Calculated properties

| Compound | Case | Method | Remark | Arrhenius activation energy of the reaction from the adsorbed state (250 °C) [eV] | Log10 of the rate constant of the reaction from the adsorbed state in s⁻¹ (250 °C) | Log10 of the reverse rate constant in s⁻¹ (250 °C) | Log10 of the reaction probability per collision (250 °C) |
|---|---|---|---|---|---|---|---|
| a-SiO2 with a surface OH coverage of 4.1 per nm² | reaction O-H* + RuCpEt(CO)2 → O-RuEt(CO)2* + CpH (RuCpEt(CO)2 = dicarbonyl(cyclopentadienyl)(ethyl)ruthenium) at a full inhibitor layer of (dimethylamino)trimethylsilane (bound by SiMe3(NMe2) + H* → SiC3H9* + C2H7N; 2.8 per nm²), cell footprint 1.45 nm², gas pressure set to 10 Pa | transition-state theory on ωB97M-V//r²SCAN+rVV10 | not checked against measurements; a higher saddle may lie on the way; an unconfirmed saddle; one patch of a glass that a learned potential made; the slab has a lower form; with estimated vibrations | 3.05 | -17.5 | 7.4 | -29.7 |